Calculated properties

Formula & Symmetry & Functional & ΔH$_f$ [eV atom⁻¹] \\
\hline
Cu$_3$PdCl$_8$ & C2/m & r2SCAN+U+rVV10 & -0.71 \\
Na$_2$CoCl$_4$ & Pnma & r2SCAN+U & -1.65 \\
Mn$_3$Ti(PO$_4$)$_4$ & Pm & r2SCAN+U & -2.49 \\
C$_2$H$_6$CuISe & P2$_1$/c & r2SCAN+rVV10 & -0.16 \\
MgZn$_3$Te$_4$ & I$\bar{4}$2m & r2SCAN+rVV10 & -0.64 \\
Li$_2$Cr(AsO$_4$)(CO$_3$) & P2$_1$/m & r2SCAN+U & -1.94 \\
TiFeRuSn & F$\bar{4}$3m & DFT (r2SCAN) & -0.34 \\
Mn$_2$TiGa & Fm$\bar{3}$m & DFT (r2SCAN) & -0.27 \\